Simulation summary

adsorbed TiCl4 on clean CoSi2(111) with a Si–Co–Si triple layer as the outermost layer, 0.91 intact molecules per nm² by rev-vdW-DF2 (remark: at best metastable, as a reacted form is lower in r2SCAN+rVV10) -> min. d(Ti–Co), adsorbate Ti to surface Co 2.42 Å